According to r²SCAN+rVV10, BaCu2As2 (I4/mmm) has a volume per atom of 20 Å³ per atom.
At the HSE level, cubic Zn$_{2}$Ti$_{3}$O$_{8}$ shows a volume per atom of 11 Å³ per atom.
At the r²SCAN+rVV10 level, zinc-blende BePo shows a volume per atom of 25 Å³ per atom.
According to GGA-PBEsol, tantalum rhodium phosphide (TaRhP) (#62) has a volume per atom of 14 Å³ per atom.